DFT results

crystal; symmetry; system; theory; volume per atom [Å3/atom]
Pb5SnTe6; C2/m; (100) in-plane biaxial strain of +2.25%; GFN1-xTB (tight binding); 29.5